First-principles data

Task: estimate the r2SCAN meta-GGA result for WVS2Te2 (P-6m2, #187).
Answer: density of states within about 0.2 eV of the Fermi level 0.277 states/eV per atom, spin polarisation near the Fermi level -82.80 % and largest spin moment on one atom 0.858 μB

Task: estimate the DFT (PBEsol) result for PdMnSbBi (P3m1, #156) ((0001) plane strained biaxially by +0.75%).
Answer: volume 21.1 Å³/atom

Q: What does DFT (PBE) give for HfSiC2 (R3m, #160) (uniaxial strain ∥ [1-100]: +1.5%, transverse dimensions constant) (remark: doubtful)?
A: The electron effective mass is 0.48 m_e.

Task: estimate the r2SCAN+rVV10 result for Cr2O3 (R-3c, #167).
Answer: largest spin moment on one atom 2.746 μB
As measured, it has an ordered moment of 2.8 μB (for Cr, 4.2 K).